Computed values

According to LAK on r2SCAN geometries, an O atom (bonded to 1 In and 2 Ga; to 2 In and 1 Ga without the defect; 3.74 Å from the defect) at interstitial H (charge +1; as a hydroxyl; nearest metals Ga at 2.2 Å, Zn at 2.3 Å, Zn at 2.4 Å, In at 3.1 Å and Ga at 3.1 Å) in low-density a-InGaZnO₄ (ρ = 4.75 g/cm³) (remark: such values missed their lab check; a learned potential made the glass; includes a lasting rearrangement of the glass) has a ¹⁷O NMR quadrupolar coupling parameter C_Q of 5.07 MHz.